a-InGaZnO4 (cooling rate 270 K/ps), O atom (bonded to 1 In and 3 Ga; 3.89 Å from the defect) at an O vacancy (charge 0; the missing O was bonded to 1 In and 2 Ga; nearest metals Ga at 1.7 Å, In at 2.0 Å, Ga at 2.1 Å, Ga at 3.0 Å and Zn at 3.3 Å) | HSE06 on r2SCAN geometries (remark: such values missed their lab check; a learned potential made the glass) | ¹⁷O NMR quadrupolar coupling parameter C_Q: -2.07 MHz